HSE run on hexagonal Al3Ni2CoZr3 (P-62m), (10-10) surface plane, 11.7 Å thick film (remark: doubtful: it includes the strain energy of another functional's geometry) finished: surface formation energy = 2.17 J/m2
r²SCAN run on orthorhombic RbSb (P2_12_12_1), (100) surface plane, 10.8 Å thick film finished: surface formation energy = 0.34 J/m2
GGA-PBEsol run on orthorhombic PdRb2SSe (Cmc2_1), (100) surface plane, 7.4 Å thick film finished: surface formation energy = 0.63 J/m2
r²SCAN run on monoclinic AlAuMgCa (C2/m), (001) surface plane, 7.6 Å thick film finished: surface formation energy = 0.96 J/m2
r²SCAN run on MgCdS2 (Pmc21), (010) surface, 14.1 Å film finished: surface formation energy = 0.46 J/m2
r2SCAN+SOC run on tetragonal magnesium indium selenide (I-42m), (101) surface plane, 5.2 Å thick film (remark: doubtful: it includes the strain energy of another functional's geometry) finished: surface formation energy = 0.36 J/m2
r2SCAN+SOC run on rhombohedral Zn3Hg2Se2Te3 (R3m), (11-20) surface plane, 8.6 Å thick film (remark: doubtful: it includes the strain energy of another functional's geometry) finished: surface formation energy = 0.25 J/m2
PET-OMAD-S (machine-learned potential) run on Ta2NbWRu2 (Cmmm), (100) surface, 4.4 Å film finished: surface formation energy = 2.50 J/m2
mBEEF run on tetragonal Fe5Cr4 (I4/mmm), (110) surface plane, 11.8 Å thick film (remark: doubtful: it includes the strain energy of another functional's geometry) finished: surface formation energy = 2.95 J/m2
HISS+SOC run on monoclinic RuLaSi2 (P2_1/m), (010) surface plane, 4.1 Å thick film (remark: doubtful: it includes the strain energy of another functional's geometry) finished: surface formation energy = 1.45 J/m2
LDA run on rhombohedral Pt3Ba (R-3m), (10-10) surface plane, 5.2 Å thick film (remark: doubtful: it includes the strain energy of another functional's geometry) finished: surface formation energy = 1.72 J/m2
BEEF-vdW run on Sc3Rh2Ag (P4/mmm), (110) surface, 4.5 Å film (remark: doubtful: it includes the strain energy of another functional's geometry) finished: surface formation energy = 1.27 J/m2
r²SCAN run on RhCo (P-3m1), (11-20) surface, 7.8 Å film finished: surface formation energy = 2.37 J/m2
r²SCAN run on monoclinic Bi2AgSe3Cl (P2_1/m), (010) surface plane, 6.1 Å thick film (remark: doubtful: it includes the strain energy of another functional's geometry) finished: surface formation energy = 0.44 J/m2
GGA-PBEsol run on cubic Tl3Sm (Pm-3m), (111) surface plane, 5.5 Å thick film finished: surface formation energy = 0.60 J/m2
r²SCAN run on SrMgAuAg (R3m), (11-20) surface, 7.0 Å film finished: surface formation energy = 0.76 J/m2
LDA run on tetragonal Sc4SbTe3 (I4/mmm), (100) surface plane, 14.5 Å thick film (remark: doubtful: it includes the strain energy of another functional's geometry) finished: surface formation energy = 0.59 J/m2
MACE-MPA-0 (machine-learned potential) run on BaGa2Si2 (Cmcm), (100) surface, 8.5 Å film finished: surface formation energy = 0.60 J/m2
GGA-PBEsol run on orthorhombic Zr2ScP (Cmcm), (001) surface plane, 12.5 Å thick film finished: surface formation energy = 2.22 J/m2
LDA run on anti-B-sesquioxide-type trimagnesium dinitride, (100) surface plane, 15.3 Å thick film (remark: doubtful: it includes the strain energy of another functional's geometry) finished: surface formation energy = 1.66 J/m2
GGA-PBEsol run on SrHN (Cmcm), (001) surface, 13.6 Å film finished: surface formation energy = 0.34 J/m2
PET-OMat-S (machine-learned potential) run on NbAsO5 (P4/n), (100) surface, 6.6 Å film finished: surface formation energy = 0.77 J/m2
r2SCAN+D3(BJ)-ATM run on tetragonal CdK2GeO4 (I-4), (100) surface plane, 11.8 Å thick film finished: surface formation energy = 0.63 J/m2
LDA run on RbCuCl3 (I4/mmm), (100) surface, 6.8 Å film (remark: doubtful: it includes the strain energy of another functional's geometry) finished: surface formation energy = 0.31 J/m2
GGA-PBEsol run on tetragonal Ni2CoFe2Mn (P4mm), (110) surface plane, 6.9 Å thick film finished: surface formation energy = 2.97 J/m2
MACE-MPA-0 (machine-learned potential) run on trigonal AlWV (P3m1), (11-20) surface plane, 10.8 Å thick film finished: surface formation energy = 2.24 J/m2
r²SCAN run on monoclinic SnCuSbSe3 (P2_1/m), (010) surface plane, 10.0 Å thick film (remark: doubtful: it includes the strain energy of another functional's geometry) finished: surface formation energy = 0.25 J/m2
AM05 run on trigonal Ti2TaSiC4 (P3m1), (11-20) surface plane, 4.9 Å thick film (remark: doubtful: it includes the strain energy of another functional's geometry) finished: surface formation energy = 2.08 J/m2
HSE run on monoclinic W2P3 (C2/m), (001) surface plane, 7.6 Å thick film (remark: doubtful: it includes the strain energy of another functional's geometry) finished: surface formation energy = 2.04 J/m2
PET-MAD-S 1.6 (machine-learned potential) run on ScAuSi (P-6m2), (11-20) surface, 4.2 Å film finished: surface formation energy = 1.50 J/m2
HSE run on GaNbO4 (P2/c), (010) surface, 5.6 Å film (remark: doubtful: the cells may differ in a second way, such as a distortion that only some of them made, so their differences needn't come from the stated change) finished: surface formation energy = 0.53 J/m2
SevenNet-0 (machine-learned potential) run on cubic MnCs2Cl6 (Fm-3m), (110) surface plane, 3.6 Å thick film finished: surface formation energy = 0.12 J/m2